DFT results

formula, symmetry, system, method, remark, semilocal ionisation energy [eV], semilocal electron affinity [eV]
Na3NbSe4, P-421c, "(101) surface, against: InP", r2SCAN+rVV10, about 1.5 eV more on a face of like energy, 4.58, 3.03
Li4Zn2GaVS8, C2, (100) surface, r2SCAN+rVV10, about 0.5 eV less on a face of like energy, 6.83, 5.51
Pa2O3(OH)4·5H2O, C2, (001) surface, r2SCAN+rVV10, from the mean of two faces 0.6 eV apart, 6.79, 3.13
wolframite-type ScNbO4, P2/c, (010) surface, r2SCAN+rVV10, -, 7.36, 3.37